HSE gives a (010) slab of FrPbBi (space group Imm2) (10.8 Å thick layer) an IP of 3.53 eV. HSEsol predicts that a (112̄0) slab of ordered In₀.₈Ga₀.₂As₀.₂Sb₀.₈ (space group R3m) (9.0 Å thick layer) (remark: doubtful: this k-mesh is coarse for a metal) has an IP of 5.00 eV. HSE gives the (010) surface of Pb4SnSSe4 (space group C2/m) (8.5 Å film) an IP of 4.72 eV. r²SCAN gives a (001) slab of RaTe (space group Fm3̄m) (10.7 Å thick layer) an IP of 4.39 eV. r²SCAN gives a (112̄0) slab of MgBiO₃ (space group R3̄) (5.6 Å thick layer) an IP of 6.66 eV. HSE predicts that the (100) surface of Ca2AsH (space group P4/nmm) (4.4 Å film) has an IP of 3.99 eV. HSE06+D3 predicts that a 2D form of InTe (space group R3̄m) (2 ML) has an IP of 5.46 eV. HSE predicts that a (100) slab of ordered Cd₀.₈Hg₀.₂S₀.₂Se₀.₈ (space group Imm2) (8.6 Å thick layer) has an IP of 6.23 eV. HISS+SOC predicts that the (101) surface of BeCu2I4 (space group I-42m) (5.3 Å film) has an IP of 6.54 eV. r²SCAN gives a (010) slab of ordered GaP₀.₇₅Sb₀.₂₅ (space group Cm) (4.0 Å thick layer) an IP of 5.58 eV. r²SCAN predicts that a (101̄0) slab of SrCa₂Te₃ (space group P3̄m1) (11.8 Å thick layer) has an IP of 3.81 eV. r²SCAN predicts that a (010) slab of Ag₂HgSiS₃Te (space group Cm) (11.9 Å thick layer) has an IP of 5.88 eV. HSE06+D3(BJ) predicts that a 2D form of ZrSeHI (space group R3m) (2 ML) (remark: doubtful) has an IP of 3.37 eV. r2SCAN+rVV10 gives a (112̄0) slab of LaPtSbO₆ (space group P312) (7.9 Å thick layer) an IP of 6.15 eV. GGA-PBEsol gives a (112̄0) slab of MgPb₂S₂Se (space group P3m1) (8.1 Å thick layer) an IP of 4.97 eV. WC gives a (001) slab of Cs₂HgF₄ (space group I4/mmm) (21.4 Å thick layer) an IP of 4.83 eV. r²SCAN predicts that a (112̄0) slab of double perovskite La₂FeCoO₆ (space group R3̄) (5.4 Å thick layer) has an IP of 4.65 eV. HSE predicts that a (101) slab of BaPbCl₄ (space group P4/mmm) (8.2 Å thick layer) has an IP of 7.60 eV. r²SCAN gives a (110) slab of ZnO (space group I4cm) (13.5 Å thick layer) an IP of 6.11 eV. Measurements on ZnO (P63mc) find an ionisation energy of 7.82 eV (photoemission threshold). GGA-PBEsol gives a (100) slab of Zn₂CdTe₃ (space group Cmc2₁) (19.7 Å thick layer) an IP of 5.21 eV. HSE gives a (100) slab of In₂GaP₂As (space group I4̄m2) (4.1 Å thick layer) an IP of 5.49 eV. HISS gives a 2D form of Mg₂Al₂S₂Se₃ (space group P3̄m1) (number of layers: 1) an IP of 5.59 eV. r²SCAN gives a (110) slab of FrInO₂ (space group I4̄2d) (15.7 Å thick layer) an IP of 4.62 eV. HSE03 gives a 2D form of Mg₂NiBr₆ (space group C2/m) (2 ML) an IP of 7.60 eV. HSE12 gives a (112̄0) slab of ordered Mg₀.₅Cd₀.₅Te (space group R3m) (9.2 Å thick layer) an IP of 6.22 eV. r²SCAN predicts that a (11-20) film of AgInSe2 (about 9 Å thick (on the ordered crystal's own axes), with Te for the outermost Se) has an IP of 5.53 eV. r2SCAN+D3(BJ) predicts that a (100) slab of Ag₂GeS₂Se (space group Cmc2₁) (5.9 Å thick layer) has an IP of 5.84 eV. HSE gives a (010) slab of LaCrOSe₂ (space group C2/m) (7.7 Å thick layer) an IP of 3.97 eV. DFT-LDA predicts that a sheet of CaFAt (space group P4/nmm) (1 layer) has an IP of 6.12 eV. rVV10 predicts that a 2D form of AuCoF₆ (space group P1̄) (2 ML) has an IP of 8.26 eV. r²SCAN predicts that the (11-20) surface of CsHgTlCl6 (space group P312) (3.4 Å film) has an IP of 7.59 eV. HSE12 predicts that a (100) slab of InAl₂Sb₃ (space group C2) (13.3 Å thick layer) has an IP of 5.24 eV.